First-principles data

- monoclinic Co4 O8 Zn1 (C2/m): r²SCAN+U energy separation to the next valence band of the same spin 0.17 eV
- trigonal Fe1 O6 Te1 Y1 (P-31c): r²SCAN+U energy separation to the next valence band of the same spin 0.00 eV
- monoclinic Ag1 Br6 Ce1 Na2 (C2): r²SCAN+U energy separation to the next valence band of the same spin 0.68 eV, absolute energy difference between the majority- and minority-spin VBMs 0.68 eV
- monoclinic Eu1 K5 P4 Ta1 (Cc): r²SCAN+rVV10 energy separation to the next valence band of the same spin 0.00 eV, absolute energy difference between the majority- and minority-spin VBMs 1.18 eV
- monoclinic Co19 Cu5 O32 (Cm): r²SCAN+U energy separation to the next valence band of the same spin 0.04 eV
- RbTlRhF6 (P312): r2SCAN energy separation to the next valence band of the same spin 0.00 eV
- monoclinic Cl8 Fe2 K1 Tl1 (C2/m): r²SCAN+U+rVV10 energy separation to the next valence band of the same spin 0.00 eV
- trigonal Ir1 Mg1 O6 Pt1 (P-31c): r2SCAN energy separation to the next valence band of the same spin 0.00 eV
- monoclinic SrNi₂V₂O₈·2H₂O (C2/m): r²SCAN+U energy separation to the next valence band of the same spin 0.48 eV
- CuNi2AsO6 (R3): r²SCAN+U energy separation to the next valence band of the same spin 0.00 eV
- tetragonal F4 Fr1 Zn1 (I4/mcm): r2SCAN energy separation to the next valence band of the same spin 0.00 eV
- monoclinic Ac1 Ce1 Cs2 S4 (P2/m): r²SCAN+rVV10 energy separation to the next valence band of the same spin 1.89 eV, absolute energy difference between the majority- and minority-spin VBMs 1.96 eV
- trigonal Cl6 Ga1 K1 Pa1 (P-31c): r²SCAN+rVV10 energy separation to the next valence band of the same spin 0.00 eV, absolute energy difference between the majority- and minority-spin VBMs 1.92 eV
- orthorhombic Ag1 Gd1 Ra1 Se3 (Cmcm): r²SCAN+rVV10 energy separation to the next valence band of the same spin 0.00 eV
- SrAg5F8 (I-4m2): r2SCAN energy separation to the next valence band of the same spin 0.03 eV
- triclinic Ce1 Na1 P2 S6 (P-1): r2SCAN energy separation to the next valence band of the same spin 0.00 eV, absolute energy difference between the majority- and minority-spin VBMs 1.16 eV